At the r²SCAN+rVV10 level, a face-centered cubic Au(111)/tetragonal RbAlF4(001) junction (remark: this method failed a lab check: work of separation) shows an interfacial work of separation of 0.198 J m-2.